Crystal & Symmetry & Case & Method & Remark & Result \\
\hline
cubic W$_3$Pt & No. 221 & - & WC & - & DOS within ~0.2 eV of E$_F$ 0.743 states/eV per atom; Fermi-surface average of v$_F$ 6.337 10⁵ m/s \\
cubic AcH$_2$ (actinium dihydride) & No. 225 & -1.5% uniaxial strain along [111] & r2SCAN & without LO-TO splitting & maximum zone-center phonon frequency (no LO-TO splitting) 959 1/cm \\
Sc2GaAlO6 & R3 & - & SevenNet-0+D3(BJ) (machine-learned potential) & - & lowest ω$_{opt}$(Γ) (< 0 if imaginary) 184.9 1/cm \\
rhombohedral HfTi$_2$Nb$_2$N$_5$ & No. 160 & - & SevenNet-0 (machine-learned potential) & - & K$_0$ 271 GPa \\